[DFT-r2SCAN] Ru5Rh (Cm), dilute Cd solute: dilute heat of solution of Cd = 1.31 eV, E_sol(Cd) at the solubility limit = 1.59 eV, Cd impurity relaxation volume Ω_rel = 5.1 Å^3
[DFT-r2SCAN] La3Ir2 (R-3), dilute Cd dopant: dilute heat of solution of Cd = -0.66 eV, E_sol(Cd) at the solubility limit = -0.26 eV, Cd impurity relaxation volume Ω_rel = -2.4 Å^3, binding energy between a vacancy and a solute Cd atom = 0.03 eV
[DFT-r2SCAN] W2C (Pbcn), dilute Cd dopant: dilute heat of solution of Cd = 2.78 eV, E_sol(Cd) at the solubility limit = 2.78 eV, Cd impurity relaxation volume Ω_rel = 4.4 Å^3
[DFT-r2SCAN] FeCo8 (I4/mmm), dilute Cd solute: dilute heat of solution of Cd = 1.15 eV, E_sol(Cd) at the solubility limit = 1.15 eV, Cd impurity relaxation volume Ω_rel = 7.1 Å^3
[DFT-r2SCAN] YZr2N3 (I4/mmm), dilute Cd solute: dilute heat of solution of Cd = 1.77 eV, E_sol(Cd) at the solubility limit = 1.77 eV, Cd impurity relaxation volume Ω_rel = 3.3 Å^3
[DFT-r2SCAN] Co21Sn2B6 (Fm-3m), dilute Cd dopant: dilute heat of solution of Cd = 1.00 eV, E_sol(Cd) at the solubility limit = 1.00 eV, Cd impurity relaxation volume Ω_rel = 7.2 Å^3
[DFT-r2SCAN] Mo5C2 (C2/c), dilute Cd dopant: dilute heat of solution of Cd = 1.86 eV, E_sol(Cd) at the solubility limit = 1.86 eV, Cd impurity relaxation volume Ω_rel = 4.6 Å^3
[DFT-r2SCAN] ScTi9N9 (P-1), dilute Cd dopant: dilute heat of solution of Cd = 3.61 eV, E_sol(Cd) at the solubility limit = 3.61 eV, Cd impurity relaxation volume Ω_rel = 5.8 Å^3